First-principles data

Crystal	Space group	Case	Theory	Remark	Result
the gas-phase ion-pair formation e⁻ + MoH2 → MoH⁺ + H⁻ + e⁻	-	-	r2SCAN-D4//ωB97X-D3(BJ)	not checked against measurements	0 K thermochemical threshold energy 9.61 eV
CHC(O)CHCO(a) → CC(O)CHCO(a) + H(a) on the Ru(10-11) facet	-	-	r2SCAN+rVV10//rev-vdW-DF2	not checked against measurements	energy of reaction with all species adsorbed separately -0.52 eV
gaseous CH3OCF2CFCF3	-	-	ωB97M-V//ωB97X-D3(BJ)	not checked against measurements	adiabatic electron affinity (EA_a) 2.28 eV
gas-phase Pt(CO)2⁺ production via e⁻ + Pt(C2H4)(CO)2 → Pt(CO)2⁺ + C2H4 + 2e⁻	-	-	PBE0-D3(BJ)//ωB97X-D3(BJ)	not checked against measurements	0 K thermochemical threshold energy 10.23 eV
the gas-phase reaction GeCl4(NH2Me) → GeCl4 + MeNH2	-	-	PBE0-D3(BJ)	not checked against measurements	BDE at 298 K 33.9 kJ/mol; ΔS(298 K, 1 bar) for the reaction 152 J/(mol K)
clean Ag(111) single-crystal surface	-	ordered monolayer of the phosphonic acid C18H39O3P (R-PO(OH)2 → RPO3H* + ½ H2, R = octadecyl), 3.97 molecules per nm², 2 per cell	BEEF-vdW on rev-vdW-DF2 geometries	not checked against measurements	average reaction energy per adsorbate (uncoated surface and gas as reference, negative = favourable) -1.76 eV; work function of the bare surface 4.67 eV
(2×1)-reconstructed Si(100) surface with each dimer capped by one NH2 and one H and all NH2 on the same side of the row	-	band of the symmetric N-H stretch of NH2 bonded to Si (one mode per cell) at the reacting site after the step N-H* + SiMe3(NMe2) → N-SiMe3* + HNMe2, 1.2 nm² cell	rev-vdW-DF2	the product may have lower forms	average length of the stretching bonds 1.025 Å
dissociative electron attachment to gas-phase RuOCl2 yielding RuCl2⁻ + O	-	-	CCSD(T)//ωB97X-D3(BJ)	not checked against measurements; some of this molecule's thresholds have a large triples correction; a ground state's spin is unsure; spin-contaminated	0 K thermochemical threshold energy 1.72 eV
LuSi	Cmcm	0.2 at.% excess Si	PBEsol + transition-state theory with r2SCAN vibrations	the same calculation in r2SCAN missed its lab check on diffusion in compounds; a lower path may exist	local Arrhenius slope −kB ∂ln D/∂(1/T) at 300 °C for net-transport, non-tracer D of Lu along c 2.46 eV; log10 D_Lu (cm²/s) at 100 °C, ∥ c, net transport, not tracer -38.8; log10 D_Lu (cm²/s) at 300 °C, ∥ c, net transport, not tracer -27.3; log10 D_Lu (cm²/s) at 400 °C, ∥ c, net transport, not tracer -24.1
wurtzite AlN co-doped with Ca (16.7% of cation sites) and Si (16.7% of cation sites)	-	stress-free, one quasi-random Al32Ca8Si8N48 cell, single domain	r2SCAN+rVV10	not checked against measurements; functionals disagree widely	33 component of the piezoelectric stress tensor e 1.04 C m⁻²
hydroxylated MgO(111), with 13.1 bridging OH per nm²	-	C atom (in C2H5S, which has no bond to the surface; bonded to 3 H and C) of the adsorbed product of the step OH* + EtSH → SEt* + H2O, coverage 1.09 per nm²	r2SCAN+rVV10	the product may have lower forms	shortest C–H bond length 1.09 Å; length of the longest carbon–hydrogen bond 1.10 Å; bond distance R(C–C) 1.52 Å; z coordinate relative to the highest non-hydrogen atom of the slab without adsorbate 3.1 Å
gaseous FeCpCl(CO)2⁺	-	doublet, cation of: dicarbonylchloro(cyclopentadienyl)iron	ωB97X-D3(BJ)	-	Hirshfeld spin population ρ_spin(Cl) 0.15; spin population of each coordinated CO from Hirshfeld analysis -0.01
Ruddlesden-Popper form of Sr4Ti3O10	-	stress-free, space group Cmce, the ideal Ruddlesden-Popper cell's axes a ≤ b, single domain at 0 K and fixed strain	DFT (PBEsol)	the same calculation in r2SCAN+rVV10 missed its lab check; a very soft mode makes the permittivity uncertain along one axis; functionals disagree over twofold along one direction; the soft mode is very sensitive to the pseudopotentials	minimum eigenvalue of the total (electronic + ionic) dielectric tensor 39.9; median eigenvalue of the static permittivity tensor εs 650; largest principal static dielectric constant 790
zinc-blende ZnS	-	interstitial Cu atom, in the lowest form on its migration path	DFT (PBEsol)	not checked against measurements	Ω_rel for q = +1 with EF at the valence-band maximum 11.4 Å³; Ω_rel for q = +1 with EF at the conduction-band minimum 20.1 Å³
wurtzite ZnO	P63mc	N on O's site next to a vacancy of O, in its lowest form at each charge	DD-r2SCAN	not checked against measurements	Ω_rel for q = -1 with EF at the valence-band maximum -7.4 Å³; Ω_rel for q = -1 with EF at the conduction-band minimum -9.9 Å³; gradient of formation energy against tensile biaxial strain, (001) plane, charge -1, p-type limit (EF at VBM) 97 meV/%; minimum ∂E_form/∂ε over orientations, uniaxial tension along [100] with lateral relaxation, charge state -1, Fermi level at Ev 24 meV/%; maximum strain derivative of the defect formation energy over orientations, uniaxial tension along [100], charge state -1, Fermi level at the VBM 32 meV/%
the gas-phase dissociation SbEt3 → SbEt2 + C2H5	-	-	CCSD(T)//ωB97X-D3(BJ)	not checked against measurements	energy required to break the bond at T = 0 K 2.38 eV
Σ89 (994)[1-10] symmetric tilt grain boundary in bcc Ta	-	-	r2SCAN meta-GGA	not checked against measurements	energy per unit area to cleave the defect-free crystal along the boundary planes 5.71 J m⁻²
AlHI2 adsorbed on Al-terminated γ-TiAl(110)	-	-	rev-vdW-DF2	this method missed its lab check	E_ads (negative if bound) -2.28 eV; formation energy, ΔE_form, using solid Al, HI gas and H2 gas as references -3.70 eV
indium zinc oxide (amorphous, 1 In per 3 Zn)	-	O atom (bonded to 2 In and 2 Zn; 2.70 Å from the defect) at an O vacancy (charge 0; the missing O was bonded to 3 In and 1 Zn; nearest metals In at 2.0 Å, In at 2.0 Å, In at 2.7 Å, Zn at 2.7 Å and Zn at 2.9 Å)	HSE06 on r2SCAN geometries	such values missed their lab check; a learned potential made the glass; it may ionize in a larger cell	C_Q(¹⁷O) -2.18 MHz
monoclinic HfO2	P21/c	N on O's site next to a vacancy of O, charge +3, at a 3-fold site of O, C1 symmetry	RPBE at r2SCAN's lattice	-	length of the defect's N-O bond 1.527 Å
SiOCN (amorphous, 11 at% H, model formula Si40O40N18C10H14)	-	one He atom, at one cell's bottleneck, in a ring of 7 Si, 2 N and 5 O atoms, centred 1.76 Å from the nearest atom of the undisturbed glass, closest contact He to O 2.18 Å	PBE0-D3(BJ) on r2SCAN+rVV10 geometries	not checked against measurements; the glass is a bond-switching model	permeation energy barrier ΔE_perm (top of the easiest pathway through the glass, with the free gas as zero) 0.62 eV; diffusion activation energy ED (maximum along the most favourable pathway through the glass, measured from the most stable site) 0.66 eV
third transition state in the aqueous cleavage of the Zr-N bond of Zr(OH)3-NH2 (a cluster model of the oxidised surface of a nitride of Zr) by HF2⁻	-	3 further explicit waters, etchant at 1 mol/L, a path on which the metal first binds the new group; at this point: Zr-N breaks	ωB97M-V/SMD//B3LYP-D4	-	Wiberg bond index of the Zr–N bond to the leaving group 0.08; charge of the central Zr in Knizia's intrinsic atomic orbital scheme 1.80 e; IAO charge q(N) of the leaving atom -0.84 e
amorphous In-Ga-Zn oxide (In:Ga:Zn = 1:1:2)	-	O atom (bonded to 1 In and 2 Zn; 2.42 Å from the defect) at an O vacancy holding one H (charge -1; as H on metal; the missing O was bonded to 2 In and 2 Zn; nearest metals Zn at 1.6 Å, In at 1.9 Å, Zn at 2.3 Å, In at 2.8 Å and Zn at 3.5 Å)	LAK on r2SCAN geometries	such values missed their lab check; a learned potential made the glass; metals trap two of the electrons, and in HSE06 such forms are almost never as stable as charge +1	C_Q(¹⁷O) 3.57 MHz
the fcc Rh(111) / C11b MoSi2(110) junction	-	listed from the bottom up, matched at 3:1 surface cells, strained by up to 1.6%, close-packed rows parallel	r2SCAN meta-GGA	an idealized interface	interlayer spacing between the lower Rh and the upper MoSi2 2.13 Å; smallest Rh–Si spacing between the lower Rh and the upper MoSi2 2.34 Å; smallest Rh–Mo spacing between the lower Rh and the upper MoSi2 2.65 Å